α-Ge, substitutional Cu atom by DFT-HSE06 => nearest-neighbour Cu–Ge distance, charge state 0 2.31 angstrom, off-center displacement of Cu (charge state 0) 0.00 angstrom